Simulation summary

## TaNb3P4 [Pm], +1% uniaxial strain along [001]
DFT-PBE results
longest Ta–neighbour distance in the first coordination sphere: 2.651 angstrom
mean ε$_{trans}$: -0.362 %

## TaPtAl$_{2}$ [No. 26], uniaxially strained by +2% along [001]
DFT-PBEsol results
longest Ta–neighbour distance in the first coordination sphere: 2.984 angstrom
mean ε$_{trans}$: -0.635 %

## TaNb2AsP2 [Cm], +2% uniaxial strain along [100]
DFT-PBE results
longest Ta–neighbour distance in the first coordination sphere: 2.647 angstrom
mean ε$_{trans}$: -0.539 %

## ordered Ta$_{0.5}$Nb$_{0.5}$N [No. 40], +0.8% (100) biaxial strain
DFT-PBE results
longest Ta–neighbour distance in the first coordination sphere: 2.251 angstrom
strain component in the direction normal to (100): -0.274 %

## ditantalum pentoxide (Ta$_{2}$O$_{5}$) [No. 12], -0.5% (001) biaxial strain
DFT (LDA) results
longest Ta–neighbour distance in the first coordination sphere: 2.144 angstrom
strain component in the direction normal to (001): 0.581 %

## TaNbAsP [Imm2]
DFT-r2SCAN results
longest Ta–neighbour distance in the first coordination sphere: 2.616 angstrom

## TaNbO$_{5}$ [No. 26], -2.25% (001) biaxial strain
DFT-r2SCAN results
longest Ta–neighbour distance in the first coordination sphere: 2.047 angstrom
strain component in the direction normal to (001): 1.243 %

## ScSr$_{2}$TaO$_{6}$ [No. 25], uniaxially strained by +1% along [100]
DFT-PBE results
remark: doubtful
longest Ta–neighbour distance in the first coordination sphere: 2.080 angstrom

## ordered Ta$_{0.5}$Nb$_{0.5}$P [No. 44], -2.4% (010) biaxial strain
DFT-PBE results
longest Ta–neighbour distance in the first coordination sphere: 2.529 angstrom
strain component in the direction normal to (010): 2.170 %

## TaTi$_{2}$Al$_{6}$ [No. 21], at p = 10 GPa
DFT-r2SCAN results
longest Ta–neighbour distance in the first coordination sphere: 2.814 angstrom
volume change: -7.341 %

## TaNi3Cu3Ga [Pmmm]
DFT-PBEsol results
longest Ta–neighbour distance in the first coordination sphere: 2.663 angstrom

## Ta$_{2}$NbSbO$_{10}$ [No. 6], uniaxially strained by +1% along [100]
DFT-PBE results
longest Ta–neighbour distance in the first coordination sphere: 2.251 angstrom
mean ε$_{trans}$: -0.139 %